Compound & Space group & System & Theory & Remark & Result \\
\hline
BaCaAu₂ & Fm-3m, No. 225 & - & r2SCAN & - & E_form -0.73 eV/atom \\
TaMo₅ & P-3m1, No. 164 & (11-20) surface plane, 6.7-Å-thick slab & r2SCAN+SOC & doubtful & near-Fermi-level density of states (DOS, window half-width ≈ 0.2 eV) 0.915 states/eV per atom \\
Hf3ZrRu4 & Pmmm & neutral Ru vacancy (next to 8 Hf), 32-atom cell, from the pure elements & PBEsol & - & E_f 2.31 eV \\
A15 V₃Ge & Pm-3n, No. 223 & - & LDA & - & near-Fermi-level density of states (DOS, window half-width ≈ 0.4 eV) 1.323 states/eV per atom \\